α′-CoFe(110), t_film = 7.9 Å by MACE-MPA-0 (machine-learned potential) -> surface energy 2.43 J/m²
L12 Au₃Cu(111), t_film = 11.5 Å by DFT (LDA) (remark: doubtful: it includes the strain energy of another functional's geometry) -> surface energy 1.27 J/m²
NaLuS₂(112̄0) (R3̄m, rhombohedral), t_film = 5.8 Å by DFT (r2SCAN) -> surface energy 1.08 J/m²
Ba2N (R-3m), (10-11) surface, 10.1 Å film by DFT (r2SCAN) -> surface energy 0.28 J/m²